Computed values

## CuO in P42/mmc
WC results
density of states within about 0.4 eV of the Fermi level: 0.556 states/eV per atom
elastic constant C11: 230.7 GPa
elastic constant C12: 91.41 GPa
elastic constant C13: 149.7 GPa
elastic constant C33: 381.1 GPa

## trigonal Ag4PtAu in P-3m1, SL with (m, n) = (2, 2)
SCAN+rVV10 results
density of states within about 0.4 eV of the Fermi level: 0.301 states/eV per atom

## Zr3Au2In in P4/mmm
r2SCAN results
density of states within about 0.4 eV of the Fermi level: 0.853 states/eV per atom

## orthorhombic ordered Mo0.5W0.5Cr2 in Pmma, SL with (m, n) = (2, 2)
SCAN results
density of states within about 0.4 eV of the Fermi level: 1.198 states/eV per atom

## orthorhombic MoWBC2 in Pmm2, SL with (m, n) = (2, 2)
optPBE-vdW results
density of states within about 0.4 eV of the Fermi level: 0.481 states/eV per atom

## monoclinic HfZrTi2Te8 in P2/m, SL with (m, n) = (1, 1)
r2SCAN-L results
density of states within about 0.4 eV of the Fermi level: 0.417 states/eV per atom

## PdPtTe2 in P-6m2, 4 + 4 superlattice
r2SCAN results
remark: doubtful: the k-mesh, or the interpolation on it, may be too coarse
density of states within about 0.4 eV of the Fermi level: 0.529 states/eV per atom

## orthorhombic IrIn4 in Fmmm
LDA results
density of states within about 0.4 eV of the Fermi level: 0.578 states/eV per atom

## tetragonal Y6Ga2CN in P4/mmm, SL with (m, n) = (2, 2)
r2SCAN results
density of states within about 0.4 eV of the Fermi level: 0.296 states/eV per atom

## Rh2AlIn in R-3m, 2 + 2 superlattice
r2SCAN results
density of states within about 0.4 eV of the Fermi level: 0.438 states/eV per atom

## monoclinic HfZrNb4N2 in P2_1/m, SL with (m, n) = (2, 2)
r2SCAN+SOC results
density of states within about 0.4 eV of the Fermi level: 0.756 states/eV per atom

## 1T-CrTe2 in P-3m1
HSE06 results
density of states within about 0.4 eV of the Fermi level: 0.391 states/eV per atom
spin polarisation near the Fermi level: 11.64 %
largest spin moment on one atom: 3.337 μB

## In8BiSb in P-3m1, 1 + 1 superlattice
r2SCAN results
remark: doubtful: differences from other cells or methods may come from unequal k-meshes, smearings or other settings
density of states within about 0.4 eV of the Fermi level: 0.463 states/eV per atom

## tetragonal LuScSe4 in P4mm, SL with (m, n) = (3, 3)
r2SCAN results
density of states within about 0.4 eV of the Fermi level: 0.151 states/eV per atom

## orthorhombic Hf4Cr2ZnCd in Pmmm, SL with (m, n) = (2, 2)
PBEsol results
density of states within about 0.4 eV of the Fermi level: 1.033 states/eV per atom

## tetragonal TaNbS in P4mm, SL with (m, n) = (1, 1)
r2SCAN+D3(BJ) results
density of states within about 0.4 eV of the Fermi level: 0.503 states/eV per atom

## rhombohedral Mo4C3 in R-3m
r2SCAN+SOC results
density of states within about 0.4 eV of the Fermi level: 0.539 states/eV per atom

## B2 rhodium aluminide in Pm-3m
HSE06 results
density of states within about 0.4 eV of the Fermi level: 0.208 states/eV per atom

## cubic perovskite SrNbO3 in Pm-3m
r2SCAN results
density of states within about 0.4 eV of the Fermi level: 0.244 states/eV per atom

## orthorhombic Sr2FeCuO4 in Amm2, SL with (m, n) = (1, 1)
HSE06 results
density of states within about 0.4 eV of the Fermi level: 0.098 states/eV per atom
spin polarisation near the Fermi level: 10.78 %
largest spin moment on one atom: 3.425 μB

## CoZnGe in Amm2
vdW-DF results
density of states within about 0.4 eV of the Fermi level: 0.579 states/eV per atom

## tetragonal ordered Zr2Si0.5Ge0.5 in P4/nbm, SL with (m, n) = (1, 1)
r2SCAN results
density of states within about 0.4 eV of the Fermi level: 0.492 states/eV per atom

## orthorhombic Ta2CoAgCu4 in Pmm2, SL with (m, n) = (1, 1)
v2-sregTM results
density of states within about 0.4 eV of the Fermi level: 0.581 states/eV per atom

## tetragonal Pt4Ag2InGa in P4/mmm, SL with (m, n) = (1, 1)
WC results
density of states within about 0.4 eV of the Fermi level: 0.274 states/eV per atom

## Co3Pt in Pmmn
PBEsol results
density of states within about 0.4 eV of the Fermi level: 0.892 states/eV per atom
spin polarisation near the Fermi level: -51.94 %
largest spin moment on one atom: 1.723 μB

## tetragonal TaCo3 in I4/mmm
MGGAC results
density of states within about 0.4 eV of the Fermi level: 0.935 states/eV per atom

## tetragonal HfTiW4N2 in P4mm, SL with (m, n) = (1, 1)
rev-vdW-DF2 results
density of states within about 0.4 eV of the Fermi level: 0.588 states/eV per atom

## tetragonal Mn2FeIr2CoAl2 in P-4m2
HISS results
remark: doubtful: the cell's symmetry or starting geometry may have kept it from a lower structure
density of states within about 0.4 eV of the Fermi level: 0.308 states/eV per atom
spin polarisation near the Fermi level: -17.95 %

## A15 V3Ir in Pm-3n
r2SCAN results
density of states within about 0.4 eV of the Fermi level: 0.720 states/eV per atom

## tetragonal VZnAlGa in I-4m2, SL with (m, n) = (3, 3)
vdW-DF results
density of states within about 0.4 eV of the Fermi level: 0.582 states/eV per atom

## Hf4ZrTiN2 in Cmmm, 1 + 1 superlattice
r2SCAN+SOC results
density of states within about 0.4 eV of the Fermi level: 0.557 states/eV per atom

## Ir3Si2 in P-3m1
LDA results
density of states within about 0.4 eV of the Fermi level: 0.220 states/eV per atom